Simulation summary

[PBEsol] CrPt4 [#12], neutral vacant Cr site, 30-atom cell, Cr-rich: defect formation enthalpy ΔHf = 2.09 eV
[AM05] ferroelectric LiNbO3 [#161], Si substituting for Li, 1 in 8 (remark: doubtful: the moment doesn't fit the electron count, so bands are partly filled on this k-mesh): theoretical largest spacing between adjacent energy levels near the Fermi level = 3.129 eV, theoretical energy of the lowest unoccupied state relative to the highest occupied state = 0.000 eV [observed: undoped LiNbO3 (R3c): optical gap = 3.68 eV (direct, stoichiometric composition)]
[HSE03] Ta6Nb(100) [#12], 5.1 Å film: density of states within about 0.2 eV of the Fermi energy = 0.964 states/eV per atom
[HSE06] Mg2SiO4 [Fddd], (001) surface, 10.8 Å film: specific surface energy = 1.16 J/m2
[PBEsol] Ba2TaS2Se2 [#139], neutral S antisite on the Se site, 35-atom cell, from the pure elements: defect formation enthalpy ΔHf = -0.20 eV
[HSE06] Ti4InSiC2(11-20) [#187], 6.1 Å film: density of states within about 0.2 eV of the Fermi energy = 0.405 states/eV per atom
[r2SCAN] Mg5CuO6 [#12]: largest on-site spin moment = 0.679 μB
[rev-vdW-DF2] Sb4STe5, neutral vacant Te site (site 5 of 5) in a sheet, 20-atom cell (remark: doubtful): VBM depth below vacuum = 4.81 eV
[r2SCAN+rVV10] CoAgCu4 [#99], neutral Ag antisite on the Co site, 54-atom cell, from the pure elements (remark: doubtful: it includes the strain energy of another functional's geometry): defect formation enthalpy ΔHf = -0.09 eV
[MS-PBEl] Fe4Co3Ni3 [Pm], neutral Ni vacancy (next to 4 Co, 6 Fe and 2 Ni), 40-atom cell, from the pure elements (remark: doubtful: it includes the strain energy of another functional's geometry): defect formation enthalpy ΔHf = 1.10 eV
[HSE06] NaLiZnTe2(11-20) [#156], 11.0 Å film: theoretical smallest valence-to-conduction band gap at the same k-point = 2.482 eV
[HSE06] YFe4Ge2(100) [#136], 10.7 Å film: theoretical Eg = 0.00 eV
[optB88-vdW] RhPt2Al4(10-11) [#166], 10.8 Å film: density of states within about 0.2 eV of the Fermi energy = 0.183 states/eV per atom
[LDA] Ag3VS3Se [#160]: V/N = 24.3 Å³ per atom
[PBEsol] PdNiIn2Bi [#156]: density of states within about 0.4 eV of the Fermi energy = 0.496 states/eV per atom
[HSE06] MgCd3S4 [#156]: theoretical largest spacing between adjacent energy levels near the Fermi level = 2.552 eV, theoretical energy of the lowest unoccupied state relative to the highest occupied state = 2.552 eV
[HSE06] SrMg2CrN4(010) [#31], 11.2 Å film: average nearest-neighbor distance ⟨dNN⟩ = 1.886 Å, z_max − z_min of the slab's atomic positions = 9.022 Å, shortest interatomic distance = 1.664 Å
[HSE06+D3] Hf3TiS4Se4 [#8], two-dimensional crystal, 2 layers: average nearest-neighbor distance ⟨dNN⟩ = 2.526 Å, height difference Δz between the highest and lowest atoms = 9.447 Å, average interlayer distance d = 6.223 Å
[PBEsol+D3] BaAg2SnTe3Se [#1]: theoretical Eg = 0.17 eV
[MACE-MPA-0 (machine-learned potential)] Co2PtNiCu4 [#156] (remark: without LO-TO splitting): highest phonon wavenumber at q = 0 (without LO–TO splitting) = 245 cm^-1
[SevenNet-l3i5 (machine-learned potential)] Ba3ScAlBi4 [#8]: arithmetic mean of the Voigt and Reuss shear moduli = 8.87 GPa, isotropic Young's modulus in the Voigt–Reuss–Hill (VRH) scheme = 24.08 GPa, largest normal-mode wavenumber at the simulation cell's Brillouin-zone center = 194.3 cm^-1, energy relative to the composition-weighted average of Ba3Sc2Bi4 and Ba3Al2Bi4 in their C2/m forms = -16.43 meV per atom, Poisson's ratio (Voigt–Reuss–Hill average) = 0.358, longitudinal sound velocity vl (polycrystalline) = 2.490 km/s
[r2SCAN] HfFePd6 [P4/mmm], neutral Fe-on-Pd antisite (next to 4 Hf and 8 Pd), 32-atom cell, from the pure elements: defect formation enthalpy ΔHf = 1.19 eV
[PBEsol] Ag2PdSn(11-20) [#187], 7.5 Å film: specific surface energy = 0.76 J/m2
[r2SCAN] K4HgP2(11-20) [#166], 11.2 Å film: specific surface energy = 0.32 J/m2